According to LAK on r²SCAN geometries, a Ga atom (bonded to 4 O at 1.81 to 1.88 Å) in a-InGaZnO4 at a low density of 5.24 g/cm³ (quenched, defect-free, sample ID 5) (remark: such values missed their lab check; a learned potential made the glass) has a quadrupole interaction constant C_Q of the ⁷¹Ga nucleus of -12.2 MHz.